Nb₂W₂MoC₅ (space group #156), neutral W-on-Mo antisite, 40 atoms/cell
functional: r2SCAN
average outward relaxation of the first-neighbor shell around the defect: -0.005 Å
maximum change in position of a host atom: 0.007 Å

TiCrAs (space group P-62m), P substituting for As (next to 6 Cr and 3 Ti), 1 in 9
functional: PBEsol
substitution energy E_sub: -1.57 eV